Calculated properties

formula; case; method; Wiberg bond index of the Ge–Si bond to the leaving group; IAO-derived charge of the germanium center [e]; leaving Si atom charge (IAO) [e]; WBI of the forming Ge–F bond
transition state in the aqueous cleavage of the Ge-Si bond of GeH2(SiH3)-SiH3 (a cluster model of SiGe) by HF; "2 further explicit waters, etchant at 1 mol/L, direct path with no adduct; at this point: Ge-F forms, Ge-Si breaks and 3 H transfers"; ωB97M-V/SMD//B3LYP-D4; 0.25; 0.60; -0.10; 0.48